Simulation summary

According to MACE-MPA-0 (machine-learned potential), FeNb4Si [P4/mcc, #124] has a formation energy of -0.32 eV/atom.

According to DFT-PBE, a (0 0 1) slab of KO4I [I4_1/a, #88] (13.0 Å film) has a calculated band gap of 2.42 eV.

According to DFT (LDA), a sheet of As [Cmce] (1 layer) has a cleavage energy of 0.49 J/m2.

At the PET-MAD-S 1.6 (machine-learned potential) level, a (0 1 0) slab of Mg2PdPt [C2/m, #12] (9.0 Å film) shows a surface energy of 1.27 J/m2.